According to r²SCAN+rVV10, Cd-site Cr (CrCd) in cubic ordered Mg0.75Cd0.25Te (P-43m, no. 215) (chemically ordered alloy) has a Bader charge of the Cr atom in charge state +1 of 1.06 e, a Bader charge of the Cr atom in charge state 0 of 0.97 e and a Bader charge of the Cr atom in charge state -1 of 0.69 e.